Simulation summary

Nd3Pt4Zn4 (space group Immm) / r2SCAN / average volume per atom 19.8 Å^3/atom
AgIn2SbTe2 (space group I-4m2) / the study of doping limits (r2SCAN+rVV10, against HSE06's band edges) / n-type doping limit below the CBM -0.19 eV / p-type pinning level E_pin − E_VBM 0.16 eV / larger of the doping-limit offsets EC − E_lim(n) and E_lim(p) − EV 0.16 eV
NbMnB3 (space group Cmcm) / r2SCAN / G 216 GPa / Young modulus 506 GPa
MgCu5 (space group R32), interstitial F / r2SCAN / E_bind (single F interstitial) 1.38 eV / change in cell volume induced by one extra fluorine atom 17.7 Å^3 / total magnetic moment of the cell with one extra F atom relative to the pristine cell 0.00 μB
TcRu3(0001) surface (space group P63/mmc) / RPBE / CO adsorption energy (RPBE) -1.707 eV
KGeIO6 (space group P312) / r2SCAN / self-trapped hole (STH) binding energy 1.057 eV / energy of the self-trapped hole level above the valence band maximum 2.90 eV
Fe5Ni3(1 0 0) surface (space group Cmmm) / r2SCAN / γ_surf 2.54 J/m²
Hf4N3(10-11) surface (space group R3m) / the study of adsorption in HSE06 (starting from r2SCAN's structures) / HSE06 adsorption energy of H -1.52 eV
Ba3InN(1 1 0) surface (space group C2/m) / r2SCAN / workfunction 2.53 eV
Cu2CoO4 (space group Fd-3m) / r2SCAN+U+rVV10 / theoretical band gap 0.00 eV
LaNb3O9 (space group P21/m) / HSE06 / theoretical band gap 4.98 eV; vs experimental value: LaNb3O9 (perovskite): band gap = 3.22 eV
In2Ge2O7 (indium germanate) (space group Fd-3m) / r2SCAN / electron–phonon contribution to dE_g/dT near 300 K (r2SCAN phonons, no thermal expansion) -0.630 meV/K
Ce3SbAs2 (space group Immm) / r2SCAN+rVV10 / heat of formation -1.57 eV/atom
Li2CdTiO4 (space group P4122) / r2SCAN / G 58 GPa / Young modulus 150 GPa
SrGaN (space group P4/nmm) / HSE06 / density ρ 5.07 g/cc / formation energy ΔEcp relative to the most competing phases 39 meV atom⁻¹
ordered Mg0.5Cd0.5SnP2(0 0 1) surface (space group I-4) / r2SCAN (remark: may be polar) / γ_surf 0.88 J/m²